In2VTe4 (P-3m1) | hybrid DFT (HSE06) | calculated E$_g$ (direct) 1.13 eV
Eu2Co4GeP3 (P4mm) | DFT (r2SCAN) | E$_f$ -0.79 eV per atom
diarsenic trioxide (Pna2$_1$) | evGW0 | calculated energy gap 6.39 eV [experiment: As2O3 (phase not stated): band gap = 4.0 eV]
boron nitride (R3m) | GW (G0W0@r2SCAN) | calculated energy gap 7.81 eV [experiment: BN (phase not stated): band gap = 6.4 eV (300 K, indirect)]